{"formula": "an antiparallel bilayer of MoSe2 on WSe2 in AbA CbC stacking", "case": "sites lettered from the bottom, anions in capitals, strained to a common lattice, doped by two symmetric gates, carriers at 300 K, atoms held fixed", "xc": "r2SCAN+rVV10", "remark": "not checked against measurements", "fraction of the added charge held by layer 1 from the bottom with the stack doped to 0.3×10¹³ electrons per cm²": 0.01, "fraction of the added charge held by layer 2 from the bottom with the stack doped to 0.3×10¹³ electrons per cm²": 0.99, "fraction of the added charge held by layer 1 from the bottom with the stack doped to 1×10¹³ electrons per cm²": 0.03, "fraction of the added charge held by layer 2 from the bottom with the stack doped to 1×10¹³ electrons per cm²": 0.97, "fraction of the added charge held by layer 1 from the bottom with the stack doped to 3×10¹³ electrons per cm²": 0.17, "fraction of the added charge held by layer 2 from the bottom with the stack doped to 3×10¹³ electrons per cm²": 0.83}
{"formula": "3R-like WSi2N4 homobilayer with the stacking sequence AbBcBbA BcCaCcB", "case": "sites lettered from the bottom, anions in capitals, doped by two symmetric gates, carriers at 300 K, atoms held fixed", "xc": "r2SCAN+rVV10", "remark": "not checked against measurements", "fraction of the added charge held by layer 1 from the bottom with the stack doped to 0.3×10¹³ electrons per cm²": 0.06, "fraction of the added charge held by layer 2 from the bottom with the stack doped to 0.3×10¹³ electrons per cm²": 0.94, "fraction of the added charge held by layer 1 from the bottom with the stack doped to 1×10¹³ electrons per cm²": 0.27, "fraction of the added charge held by layer 2 from the bottom with the stack doped to 1×10¹³ electrons per cm²": 0.73, "fraction of the added charge held by layer 1 from the bottom with the stack doped to 3×10¹³ electrons per cm²": 0.41, "fraction of the added charge held by layer 2 from the bottom with the stack doped to 3×10¹³ electrons per cm²": 0.59}
{"formula": "a bilayer of MoSSe (S-Mo-Se from the bottom) on MoSSe (Se-Mo-S from the bottom) in AbA BcB stacking", "case": "sites lettered from the bottom, anions in capitals, doped by two symmetric gates, carriers at 300 K, atoms held fixed", "xc": "rev-vdW-DF2", "remark": "not checked against measurements", "fraction of the added charge held by layer 1 from the bottom with the stack doped to 0.3×10¹³ electrons per cm²": 0.65, "fraction of the added charge held by layer 2 from the bottom with the stack doped to 0.3×10¹³ electrons per cm²": 0.35, "fraction of the added charge held by layer 1 from the bottom with the stack doped to 1×10¹³ electrons per cm²": 0.63, "fraction of the added charge held by layer 2 from the bottom with the stack doped to 1×10¹³ electrons per cm²": 0.37, "fraction of the added charge held by layer 1 from the bottom with the stack doped to 3×10¹³ electrons per cm²": 0.59, "fraction of the added charge held by layer 2 from the bottom with the stack doped to 3×10¹³ electrons per cm²": 0.41}
{"formula": "monolayer α-In2Se3 (tetrahedral side up) atop monolayer α-In2Se3 (tetrahedral side down) in the AbBcA BaCcB arrangement", "case": "sites lettered from the bottom, anions in capitals, doped by two symmetric gates, carriers at 300 K, atoms held fixed", "xc": "rev-vdW-DF2", "remark": "not checked against measurements", "fraction of the added charge held by layer 1 from the bottom with the stack doped to 0.3×10¹³ electrons per cm²": 0.48, "fraction of the added charge held by layer 2 from the bottom with the stack doped to 0.3×10¹³ electrons per cm²": 0.52, "fraction of the added charge held by layer 1 from the bottom with the stack doped to 1×10¹³ electrons per cm²": 0.48, "fraction of the added charge held by layer 2 from the bottom with the stack doped to 1×10¹³ electrons per cm²": 0.52, "fraction of the added charge held by layer 1 from the bottom with the stack doped to 3×10¹³ electrons per cm²": 0.49, "fraction of the added charge held by layer 2 from the bottom with the stack doped to 3×10¹³ electrons per cm²": 0.51}
{"formula": "van der Waals stack of two oppositely oriented SnS2 monolayers in the AbC AcB arrangement", "case": "sites lettered from the bottom, anions in capitals, doped by two symmetric gates, carriers at 300 K, atoms held fixed", "xc": "rev-vdW-DF2 with spin-orbit coupling", "remark": "not checked against measurements", "fraction of the added charge held by layer 1 from the bottom with the stack doped to 0.3×10¹³ electrons per cm²": 0.37, "fraction of the added charge held by layer 2 from the bottom with the stack doped to 0.3×10¹³ electrons per cm²": 0.63, "fraction of the added charge held by layer 1 from the bottom with the stack doped to 1×10¹³ electrons per cm²": 0.39, "fraction of the added charge held by layer 2 from the bottom with the stack doped to 1×10¹³ electrons per cm²": 0.61, "fraction of the added charge held by layer 1 from the bottom with the stack doped to 3×10¹³ electrons per cm²": 0.43, "fraction of the added charge held by layer 2 from the bottom with the stack doped to 3×10¹³ electrons per cm²": 0.57}
{"formula": "a parallel bilayer of WSe2 in AbA BcB stacking", "case": "sites lettered from the bottom, anions in capitals, doped by two symmetric gates, carriers at 300 K, atoms held fixed", "xc": "r2SCAN+rVV10", "remark": "not checked against measurements", "fraction of the added charge held by layer 1 from the bottom with the stack doped to 0.3×10¹³ electrons per cm²": 0.62, "fraction of the added charge held by layer 2 from the bottom with the stack doped to 0.3×10¹³ electrons per cm²": 0.38, "fraction of the added charge held by layer 1 from the bottom with the stack doped to 1×10¹³ electrons per cm²": 0.59, "fraction of the added charge held by layer 2 from the bottom with the stack doped to 1×10¹³ electrons per cm²": 0.41, "fraction of the added charge held by layer 1 from the bottom with the stack doped to 3×10¹³ electrons per cm²": 0.56, "fraction of the added charge held by layer 2 from the bottom with the stack doped to 3×10¹³ electrons per cm²": 0.44}